Task: estimate the EV93 result for a neutral Co vacancy in Cr2CoB2 (space group P4/mbm) (40-atom cell).
Answer: density of states N(E) averaged over approximately EF ± 0.4 eV 0.943 states/eV per atom, degree of spin polarisation around EF -9.76 %, total spin moment ms of the cell 17.31 μB and highest spin magnetic moment among all atomic sites 1.168 μB

Task: estimate the DFT-r2SCAN result for neutral v_Hf (next to 6 C) in orthorhombic Hf2Ta2C3N (space group Pmmm) (32-atom cell).
Answer: density of states N(E) averaged over approximately EF ± 0.4 eV 0.197 states/eV per atom

Q: What does DFT-r2SCAN give for Al_In in tetragonal Yb2InGe2 (space group P4/mbm) (1 in 6) (remark: doubtful: two programs disagree under PBEsol)?
A: The density of states N(E) averaged over approximately EF ± 0.4 eV is 4.655 states/eV per atom.

Q: What does DFT-HSE06 give for MgAlB4 (space group P6/mmm)?
A: The density of states N(E) averaged over approximately EF ± 0.4 eV is 0.083 states/eV per atom.

Q: What does DFT-HSE06 give for monoclinic SrMg6In6 (space group C2/m)?
A: The density of states N(E) averaged over approximately EF ± 0.4 eV is 0.334 states/eV per atom.

Task: estimate the r2SCAN+SOC result for tetragonal RhCu4Ag4 (space group I4/mmm).
Answer: density of states N(E) averaged over approximately EF ± 0.4 eV 0.420 states/eV per atom

Task: estimate the DFT-r2SCAN result for neutral Ag_Au in tetragonal AuAgIn (space group I4mm) (27-atom cell).
Answer: density of states N(E) averaged over approximately EF ± 0.4 eV 0.312 states/eV per atom

Q: What does DFT-PBEsol give for neutral v_Ge in tetragonal NbRu3Ge2 (space group P4/mmm) (24-atom cell)?
A: The density of states N(E) averaged over approximately EF ± 0.4 eV is 0.633 states/eV per atom.